Computed values

PET-MAD predicts that Y2Ni2Al (Immm) (temperature: 800) has a difference between the largest and the smallest expansion along the cell's axes, from 300 K to 800 K, in dynamics under a universal potential of 30.8 10⁻⁶/K.